{"compound": "Heusler TiCu2Al", "system": "substitutional Hf on the Cu site, 1 in 16", "method": "HSE03", "density of states within about 0.4 eV of the Fermi level [states/eV per atom]": 0.431}
{"compound": "tetragonal intermetallic SrIr2GaSn", "space_group": "P4/nmm, #129", "system": "neutral interstitial C, 30-atom cell", "method": "r2SCAN+SOC", "density of states within about 0.4 eV of the Fermi level [states/eV per atom]": 0.442}
{"compound": "Sc5Ir3", "space_group": "P63/mcm", "system": "neutral H interstitial, 32-atom cell", "method": "GGA-PBEsol", "density of states within about 0.4 eV of the Fermi level [states/eV per atom]": 0.761}
{"compound": "tetragonal titanium germanide (Ti2Ge)", "space_group": "P4/nmm, #129", "system": "neutral interstitial H, 24-atom cell", "method": "LDA", "density of states within about 0.4 eV of the Fermi level [states/eV per atom]": 0.858}
{"compound": "monoclinic In2Al2N3Sb", "space_group": "Pm, #6", "system": "neutral In monovacancy (site 2 of 4), 32-atom cell", "method": "r²SCAN", "remark": "doubtful", "density of states within about 0.4 eV of the Fermi level [states/eV per atom]": 0.125}
{"compound": "AlB2-type MnB2", "system": "substitutional Al on the Mn site, 1 in 8", "method": "r²SCAN", "remark": "not the ground state", "density of states within about 0.4 eV of the Fermi level [states/eV per atom]": 0.356, "spin polarisation near the Fermi level [%]": 50.41, "largest spin moment on one atom [μB]": 3.158}
{"compound": "tetragonal titanium telluride (Ti5Te4)", "space_group": "I4/m, #87", "system": "substitutional Cu on the Ti site (12-fold site), 1 in 15", "method": "r2SCAN+rVV10", "density of states within about 0.4 eV of the Fermi level [states/eV per atom]": 0.766}
{"compound": "L12 MnNi3", "space_group": "Pm-3m, #221", "system": "substitutional Si on the Ni site, 1 in 24", "method": "r²SCAN", "density of states within about 0.4 eV of the Fermi level [states/eV per atom]": 0.582, "spin polarisation near the Fermi level [%]": -25.99, "largest spin moment on one atom [μB]": 3.640}